Calculated properties

bare (0001)-oriented β-Si3N4 surface, surface Si atom (bonded to 3 N, and to O of the adsorbate; 0.2 Å below the adsorbate-free surface's top heavy atom; one of 2 alike) beside intact adsorbed dicobalt hexacarbonyl tert-butylacetylene, areal coverage of 0.67 per square nanometer; HSE06 ΔSCF on r²SCAN+rVV10 geometries (remark: its lab check passed, but had no case like this; the surface is metastable, as it has a lower form; partly dissociated, with a bond stretched by over 18%; at best metastable, as a reacted form is lower; a bond of the surface opens); E_B(Si 2p3/2) (adsorbate-free surface E_vac = 0, calibrated to one experimental line) 106.61 eV; binding energy offset of the silicon 2p3/2 photoemission peak from the substrate's own peak -0.20 eV